Calculated properties

BaMg2P2 (P-3m1) by r²SCAN → density 3.28 g cm⁻³, energy above the lowest-energy combination of other phases -116 meV/atom, atomisation energy per atom 3.58 eV atom⁻¹
RbAgAu₂Te₂ (Cmme, No. 67) by r2SCAN+rVV10 → volume per atom 30 Å³/atom
Ba₂AsH (P4/nmm, No. 129) by r2SCAN+rVV10 → net spin moment 0.0 Bohr magnetons per atom
Li₂CoGeO₄ (Pc, No. 7) by HSE06 → electronic band gap at the HSE06 level 3.98 eV
Pd₂MnPb (Fm3̄m, No. 225) by r²SCAN → E_f -0.3 eV atom⁻¹
ThPtGa (P-62m) by r²SCAN → calculated energy band gap 0.0 eV
Pb2MgTeO6 (C2/m) by r²SCAN → r2SCAN high-frequency relative permittivity 5.06
beryllium telluride (P6₃mc, No. 186) by r²SCAN → E_f -0.5 eV atom⁻¹